Compound, Case, Theory, Remark, Result
PO adsorbed on Ir(111), -, r2SCAN+rVV10//rev-vdW-DF2, the same calculation in rev-vdW-DF2 missed its lab check, "E_form (ref. H₂O(g), PH₃(g), H₂(g)) -2.45 eV"
H2O/2OH defect from one additional water molecule in amorphous In-Ga-Zn-O (cation composition 4:2:3), "at a site beside a void where it rests at charge 0 as two hydroxyls, with O bonded to Zn at 1.93 Å, Ga at 1.96 Å, and O bonded to Ga at 1.92 Å, Zn at 1.97 Å, In at 2.44 Å, Fermi level at the conduction band minimum, against water vapour", HSE06 (relaxed in HSE06), "a learned potential made the glass; not checked against measurements, and a related check on crystals missed; without dispersion; one site in one model", "defect formation energy, q = 0 -0.98 eV"
Sc(CH3NC(CH3)NCH2)Cp2 adsorbed on Sc/Si-terminated ScSi(010) (axes c < a < b), -, rev-vdW-DF2, this method missed its lab check; the program warned about an electronic state, "formation energy ΔEf with respect to solid scandium and gaseous CH₄, NH₃ and H₂ 10.38 eV"
F on O's site in amorphous InGaZnO4 (cooled at 3 K/ps), "at an O site originally bonded to In at 2.06 Å, In at 2.09 Å, In at 2.10 Å, Fermi level at the conduction band minimum, against ½F2 and ½O2", HISS, a learned potential made the glass; not checked against measurements; one site in one model, "defect formation energy, q = +1 -0.56 eV; defect formation energy, q = -1 -0.46 eV"